First-principles data

tetragonal AlIr$_{2}$VY [I$\bar{4}$m2]
functional: MACE-MPA-0 (machine-learned potential)
incompressibility: 137 GPa

tetragonal SnAu$_{2}$MgSr [I$\bar{4}$m2]
functional: HSE06
incompressibility: 63 GPa

tetragonal InWZr$_{2}$ [P4/mmm]
functional: PBEsol
incompressibility: 132 GPa

rhombohedral AlTiH$_{6}$ [R$\bar{3}$]
functional: r2SCAN
remark: doubtful: it relaxed to a cell whose proportions differ from the given one's by over 8%
incompressibility: 37 GPa

tetragonal ordered CdSn$_{0.5}$Si$_{0.5}$N$_{2}$ [I$\bar{4}$]
functional: PET-OMAD-S (machine-learned potential)
incompressibility: 148 GPa

tetragonal ZnSrSi$_{3}$ [I4mm]
functional: PET-OMAD-S (machine-learned potential)
incompressibility: 69 GPa

Sc4As3Te [Cmmm]
functional: MACE-MPA-0 (machine-learned potential)
incompressibility: 77 GPa

monoclinic IrCdRbBr$_{4}$Cl$_{2}$ [C2]
functional: HISS
incompressibility: 17 GPa